Computed values

YTa2N4 (space group Cmcm, No. 63) was studied in r2SCAN meta-GGA, where its minimal coincident interface area with diamond(001) within 2% mismatch equals 127 Å² and its in-plane strain ε at the optimal simple epitaxial match with diamond(001) equals 14.3 %.

Within r2SCAN meta-GGA, Np2Ru3Si (space group R-3m) is found to have a minimal coincident interface area with diamond(001) within 2% mismatch of 95 Å² and an in-plane strain ε at the optimal simple epitaxial match with diamond(001) of 9.1 %.

Mg5Ta3N8 (space group R-3m, No. 166) was studied in r2SCAN meta-GGA, where its minimal coincident interface area with diamond(001) within 2% mismatch equals 184 Å² and its in-plane strain ε at the optimal simple epitaxial match with diamond(001) equals 18.2 %.

Within r2SCAN meta-GGA, Ni2ZrGe (space group P21/c, No. 14) is found to have a minimal coincident interface area with diamond(001) within 2% mismatch of 177 Å² and an in-plane strain ε at the optimal simple epitaxial match with diamond(001) of 21.1 %.